Calculated properties

crystal & symmetry & case & functional & remark & result \\
\hline
monoclinic HfO2 & P21/c & C on O's site, on the O site with 3 Hf neighbours at a mean 2.08 Å, net spin 1 μB at charge +1 and 0 μB at charge 0, in a metastable form at charge 0 & r²SCAN + one-dimensional multiphonon theory with HSE06 coupling & it has rearranged away from the named sites; one charge is never the lowest (negative U); the carrier changes its orbital on the way; the host also self-traps holes; from an extrapolated curve; such values missed their lab check badly, and real capture can be far faster & direct multiphonon capture cross-section at 300 K (hole capture at charge 0) 1e-20 cm² \\
diamond cubic Si & Fd-3m & C on Si's site next to a vacancy of Si, net spin 0 μB at charge 0 and 1 μB at charge -1 & HISS + one-dimensional multiphonon theory with HSE06 coupling & the spin is unsure; may be a broken-symmetry spin state; from an extrapolated curve; other routes probably dominate; such values missed their lab check badly, and real capture can be far faster & direct multiphonon capture cross-section at 300 K (hole capture at charge -1) 1e-20 cm² \\
4H-SiC & P63mc & P on Si's site next to interstitial H, on the quasi-cubic site of Si, net spin 0 μB at charge +2 and 1 μB at charge +1, in a metastable form at charge +1 & DD-r²SCAN + one-dimensional multiphonon theory with HSE06 coupling & one charge is never the lowest (negative U); it has rearranged away from the named sites; the pair isn't bound at some charges; one vibration describes it poorly; from an extrapolated curve; near or past the s-wave limit, so it only shows fast capture; such values missed their lab check badly, and real capture can be far faster & direct multiphonon capture cross-section at 300 K (electron capture at charge +2) 8.5e-13 cm² \\
wurtzite gallium nitride & - & Sb-on-N substitution, total spin moment of 2 μB in the +2 charge state and 1 μB in the +1 charge state & DD-r²SCAN + one-dimensional multiphonon theory with HSE06 coupling & the spin is unsure; from an extrapolated curve; such values missed their lab check badly, and real capture can be far faster & direct multiphonon capture cross-section at 300 K (hole capture at charge +1) 4.3e-17 cm² \\